Computed values

Q: What does PBEsol give for trigonal Ti₃C₂ (P-3m1)?
A: The ρ(300 K) is 32 uOhm cm.

Q: What does PBEsol give for CdSc2ZrO (P4/mmm) (on the lattice of MgSc2ZrO)?
A: The ρ(300 K) is 26 uOhm cm.